Simulation summary

When monoclinic RbK5Si6B18 (space group Cm, No. 8) is calculated with r²SCAN, the energy of formation is -0.08 eV/atom.

When Ti3WO8 (space group Pm) is calculated with r²SCAN+U, the energy of formation is -2.95 eV/atom.

When rhombohedral Y2Pt2Te5 (space group R-3m, No. 166) is calculated with r²SCAN+rVV10, the energy of formation is -0.98 eV/atom.

When Ru2AgGe (space group P1) is calculated with r²SCAN, the energy of formation is -0.06 eV/atom.

When Ti7VRu16Ge8 (space group Fm-3m) is calculated with r²SCAN, the energy of formation is -0.72 eV/atom.

When trigonal CsZr3F13 (space group P-3m1, No. 164) is calculated with r²SCAN, the energy of formation is -3.94 eV/atom.

When trigonal FeInSe3 (space group P3m1, No. 156) is calculated with r²SCAN+rVV10, the energy of formation is -0.47 eV/atom.

When triclinic CoTa2S6 (space group P-1, No. 2) is calculated with r²SCAN+rVV10, the energy of formation is -0.94 eV/atom.